We ran rVV10 on bismuthinite (bismuth sulphide) (ε_biax = +0.75% in the (100) plane) and found that its lowest Γ-point phonon frequency excluding acoustic modes (imaginary reported as negative) is 15.64 cm^-1.